hafnium silicate (space group I41/amd, no. 141), B replacing Hf / DD-RSH-CAM / distance from the B atom to its nearest neighbour, O (charge 0): 1.36 Å / displacement of the B atom from the lattice site (charge 0): 1.44 Å / distance from the B atom to its nearest neighbour, O (charge -1): 1.36 Å / displacement of the B atom from the lattice site (charge -1): 1.44 Å
hafnium oxide (space group Pca21, no. 29), B replacing Hf / HSE06 / distance from the B atom to its nearest neighbour, O (charge +3): 1.40 Å / displacement of the B atom from the lattice site (charge +3): 1.13 Å / distance from the B atom to its nearest neighbour, O (charge +2): 1.42 Å / displacement of the B atom from the lattice site (charge +2): 1.12 Å / distance from the B atom to its nearest neighbour, O (charge +1): 1.47 Å / displacement of the B atom from the lattice site (charge +1): 0.98 Å
rhombohedral barium titanate (space group R3m, no. 160), B replacing Ti / DD-RSH-CAM (remark: this charge state isn't settled) / distance from the B atom to its nearest neighbour, O (charge +3): 1.41 Å / displacement of the B atom from the lattice site (charge +3): 0.85 Å / distance from the B atom to its nearest neighbour, O (charge +2): 1.41 Å / displacement of the B atom from the lattice site (charge +2): 0.78 Å / distance from the B atom to its nearest neighbour, O (charge -1): 1.38 Å / displacement of the B atom from the lattice site (charge -1): 1.04 Å
trigonal yttrium oxyfluoride, B replacing Y / r2SCAN (remark: this charge state isn't settled) / distance from the B atom to its nearest neighbour, O (charge -1): 1.38 Å / displacement of the B atom from the lattice site (charge -1): 1.20 Å / distance from the B atom to its nearest neighbour, O (charge -2): 1.33 Å / displacement of the B atom from the lattice site (charge -2): 0.65 Å